Simulation summary

A neutral Y vacancy in Mg2YBiO6 (R3) (40-atom cell) was studied in DFT-HSE06 (remark: doubtful), where its theoretical largest energy gap near the Fermi level equals 2.111 eV. the Si7C (100) surface (I-42m, no. 121) (5.2 Å thick film) was studied in DFT-r2SCAN, where its ionization potential equals 4.46 eV. Within DFT-PBEsol, PtAu4Ag4 (I4/mmm, no. 139) is found to have a formation energy per atom of -0.04 eV per atom. Within HSE12s, the Cr2Rh3Zn (101) surface (P4/mmm, no. 123) (8.5 Å thick film) is found to have a net magnetization of 1.17 μB/atom. Within r2SCAN+SOC, MgYCu4 (F-43m, no. 216) is found to have a near-Fermi-level density of states (DOS, window half-width ≈ 0.4 eV) of 0.430 states/eV per atom. HoNiGe2 (Cmcm, no. 63) was studied in DFT-PBEsol, where its lattice parameter a equals 4.089 Å, its length of lattice vector b equals 16.66 Å, its c lattice constant equals 4.071 Å, its D_calc equals 8.835 g/cc, its mean nearest-neighbour distance equals 2.494 Å and its shortest interatomic distance d_min equals 2.269 Å. Within MS-B86bl, In2Sn (C2/m) (remark: doubtful) is found to have a near-Fermi-level density of states (DOS, window half-width ≈ 0.2 eV) of 0.433 states/eV per atom. A Sn atom occupying a Tl lattice site (10-fold site) in Sr5Tl3 (Fmmm, no. 69) (on 1 of 12 sublattice sites) was studied in BEEF-vdW (remark: doubtful: it includes the strain energy of another functional's geometry), where its substitutional energy equals -0.80 eV. Within vdW-DF2, Mg5La4Y (P4/mmm, no. 123) is found to have a near-Fermi-level density of states (DOS, window half-width ≈ 0.2 eV) of 1.149 states/eV per atom. Within AM05, the Co3Cu (11-20) surface (R-3m, no. 166) (6.1 Å thick film) is found to have a WF of 4.18 eV. An Au atom occupying an Al lattice site in double perovskite Sr2AlNbO6 (on 1 of 4 sublattice sites) was studied in DFT-HSE06 (remark: doubtful: it includes the strain energy of another functional's geometry), where its substitutional energy equals 11.52 eV. zinc-blende ScN (F-43m) was studied in DD-RSH-CAM, where its optical transition energy (median) equals 7.516 eV. the ordered Hf2CSi0.5Ge0.5 (11-20) surface (P-6m2, no. 187) (8.1 Å thick film) was studied in DFT-PBEsol, where its WF equals 3.42 eV. KNa2P (Fm-3m) was studied in HSE12s, where its electron effective mass m* equals 0.16 mₑ. Within HSE12s, MnPt3Cu (Cmcm, no. 63) (remark: not the ground state) is found to have a net magnetization of 0.98 μB/atom. A neutral O vacancy (site 3 of 8) in ordered Mg0.125Cd0.25Zn0.625O (Pm, no. 6) (supercell of 32 atoms) was studied in DFT-r2SCAN, where its theoretical largest energy gap near the Fermi level equals 1.436 eV and its theoretical E_gap (HOMO-LUMO) equals 1.436 eV. the PdNi4Cu4 (110) surface (I4/mmm, no. 139) (10.7 Å thick film) was studied in DFT-r2SCAN, where its theoretical band gap E_g equals 0.00 eV. Within r2SCAN+SOC, the NbRu2RhAl2 (110) surface (P4mm, no. 99) (8.6 Å thick film) (remark: doubtful: it includes the strain energy of another functional's geometry) is found to have a surface energy σ of 2.19 J m⁻². Cs2PbSbH (P21/m, no. 11) was studied in PET-MAD-S 1.6 (machine-learned potential), where its cell volume per atom equals 40.1 Å³ per atom. Within WC, ZrTi2Pt9 (P4/mmm, no. 123) (remark: doubtful: the average over energy may be far from the value at the Fermi level itself, and can even change the other way) is found to have a near-Fermi-level density of states (DOS, window half-width ≈ 0.4 eV) of 0.576 states/eV per atom. Within OFR2, ordered BaPt2As0.25P0.75 (C222, no. 21) is found to have a formation energy per atom of -0.90 eV per atom. Within WC, the (11-20) surface of AlNbC2 (R-3m) (9.3 Å film) (remark: doubtful: it includes the strain energy of another functional's geometry) is found to have a surface energy σ of 3.00 J m⁻². the SrTaF7 (010) surface (P21/m, no. 11) (14.4 Å thick film) was studied in DFT-PBEsol, where its ionization potential equals 9.18 eV. BaH2TeO2F4 (Pmn21, no. 31) was studied in DFT-PBEsol (remark: doubtful), where its electron effective mass m* equals 1.87 mₑ.